Simulation summary

At the DFT-HSE06 level, Ca substituting for Al (Ca_{Al}) in wurtzite aluminum nitride (charge 0, spin 1/2, about Cs symmetry, nucleus: Al with 4 N at 1.86 to 1.90 Å, 1.9 Å from the atom with the most spin, mean of 2 alike) shows a ²⁷Al quadrupolar coupling constant of 6.27 MHz, a ηQ of 0.69, a net spin within the atom's Voronoi cell of -0.005 electrons, a spin-up minus spin-down s occupation in the atom's PAW sphere of -0.003 electrons, a spin-up minus spin-down p occupation in the atom's PAW sphere of -0.006 electrons and a d-orbital spin population in the atom's PAW sphere of 0.003 electrons. According to DD-PBE0 on HSE06 geometries, Mo substituting for Al (Mo_{Al}) in α-aluminum oxide (charge +2, spin 1/2, about C1 symmetry, nucleus: Al with 6 O at 1.84 to 1.96 Å, 3.32 Å from the atom with the most spin) has a ²⁷Al quadrupolar coupling constant of -1.76 MHz and a net spin within the atom's Voronoi cell of 0.005 electrons.